Simulation summary

NaGaSiO$_{4}$ [I$\bar{4}$, no. 82] was studied in MACE-MPA-0 (machine-learned potential), where its lowest zone-center optical phonon frequency (negative if imaginary) equals 112.8 cm^-1.

Zr4AsO2S [P-6m2] was studied in PBEsol, where its lowest zone-center optical phonon frequency (negative if imaginary) equals 104.5 cm^-1.

ordered Ge$_{0.625}$Si$_{0.375}$ [R3m, no. 160] (ε = +2.4% along [11$\bar{2}$0], all other strain components zero) was studied in HSEsol, where its lowest zone-center optical phonon frequency (negative if imaginary) equals 62.57 cm^-1.

Within SevenNet-l3i5 (machine-learned potential), TiAl$_{2}$Si [I4/mmm, no. 139] is found to have a lowest zone-center optical phonon frequency (negative if imaginary) of 125.2 cm^-1.

ZrN [P$\bar{6}$2m, no. 189] (biaxial ε$_{∥}$ = -1.2%, (0001) plane) was studied in PBEsol, where its lowest zone-center optical phonon frequency (negative if imaginary) equals 150.9 cm^-1.

Nb$_{2}$Ru [P$\bar{3}$m1, no. 164] was studied in r2SCAN, where its lowest zone-center optical phonon frequency (negative if imaginary) equals 171.2 cm^-1.

Fr4ZnAs2 [R-3m] was studied in PET-MAD-S 1.6+D3(BJ) (machine-learned potential), where its lowest zone-center optical phonon frequency (negative if imaginary) equals 18.09 cm^-1.

EuC$_{2}$ [I4/mmm, no. 139] (biaxial ε$_{∥}$ = +3%, (001) plane) was studied in r2SCAN, where its lowest zone-center optical phonon frequency (negative if imaginary) equals 187.0 cm^-1.

TiNbGaC [P$\bar{6}$m2, no. 187] was studied in PET-OMat-S (machine-learned potential), where its lowest zone-center optical phonon frequency (negative if imaginary) equals 84.76 cm^-1.

Ca$_{2}$Ag$_{3}$ [Immm, no. 71] was studied in PET-OMat-S (machine-learned potential), where its lowest zone-center optical phonon frequency (negative if imaginary) equals 53.43 cm^-1.

Sc$_{2}$SbAsO$_{6}$ [R3m, no. 160] (biaxial ε$_{∥}$ = -1.6%, (10$\bar{1}$0) plane) was studied in r2SCAN, where its lowest zone-center optical phonon frequency (negative if imaginary) equals 72.54 cm^-1.

Within PBEsol, ordered InAs$_{0.25}$Sb$_{0.75}$ [Pmm2, no. 25] (biaxial ε$_{∥}$ = +2%, (001) plane) (remark: doubtful: differences from other cells or methods may come from unequal k-meshes, smearings or other settings) is found to have a lowest zone-center optical phonon frequency (negative if imaginary) of 36.97 cm^-1.

ScTiN$_{2}$ [R$\bar{3}$m, no. 166] was studied in PBEsol, where its lowest zone-center optical phonon frequency (negative if imaginary) equals 228.8 cm^-1, its phonon contribution to the basal-plane electrical resistivity at 300 K equals 13.53 μΩ cm, its e-ph resistivity at 300 K (I ∥ c) equals 12.44 μΩ cm, its λ$_{e}$-ph equals 0.424 and its mean free path of electrons at 300 K equals 7.700 nm.

Within PET-MAD-S 1.6 (machine-learned potential), SnSi$_{3}$CGe$_{3}$ [Pmm2, no. 25] is found to have a lowest zone-center optical phonon frequency (negative if imaginary) of 98.79 cm^-1.

CsCd4P2As [P4/mmm] was studied in MACE-MPA-0 (machine-learned potential), where its lowest zone-center optical phonon frequency (negative if imaginary) equals 26.05 cm^-1.

TiFe [Cmmm] (on the lattice of MnFe) was studied in PBEsol, where its lowest zone-center optical phonon frequency (negative if imaginary) equals 101.2 cm^-1.

Within r2SCAN, Al4NAs2Sb [I-4] is found to have a lowest zone-center optical phonon frequency (negative if imaginary) of 111.5 cm^-1.

Within GFN1-xTB (tight binding), Ge$_{3}$C [P6$_{3}$mc, no. 186] is found to have a lowest zone-center optical phonon frequency (negative if imaginary) of 42.70 cm^-1.

Within PET-MAD-S 1.6+D3(BJ) (machine-learned potential), CdHgZn$_{2}$Se$_{4}$ [Cm, no. 8] (uniaxial strain ∥ [100]: +1%) is found to have a lowest zone-center optical phonon frequency (negative if imaginary) of 24.62 cm^-1.

Al$_{4}$SiGe$_{3}$P$_{4}$ [Cm, no. 8] ((001) in-plane biaxial strain of +2%, no out-of-plane cell relaxation) was studied in r2SCAN, where its lowest zone-center optical phonon frequency (negative if imaginary) equals 76.72 cm^-1.

Within LDA, L12 TaCo$_{3}$ [Pm$\bar{3}$m, no. 221] is found to have a lowest zone-center optical phonon frequency (negative if imaginary) of 174.1 cm^-1.

Within r2SCAN, Na$_{2}$Li$_{2}$BaP$_{2}$ [R$\bar{3}$m, no. 166] is found to have a lowest zone-center optical phonon frequency (negative if imaginary) of 81.85 cm^-1, a mean clamped-ion dielectric constant of 6.691 and a zero-frequency electronic refractive index (directional average) of 2.587.

PoTeSe4 [P2/m] was studied in PET-MAD-S 1.6+D3(BJ) (machine-learned potential), where its lowest zone-center optical phonon frequency (negative if imaginary) equals 19.75 cm^-1.

Within r2SCAN, TaFeIrZn [F-43m] is found to have a lowest zone-center optical phonon frequency (negative if imaginary) of 174.5 cm^-1.